Computed values

Q: What does DFT (r2SCAN) give for Ni4MnTh (P6_3mc)?
A: The volume is 14.3 Å³/atom.